Calculated properties

Crystal, Symmetry, Functional, Calculated band gap [eV]
BaSr2CrF8, P-1, PBEsol+SOC, 1.85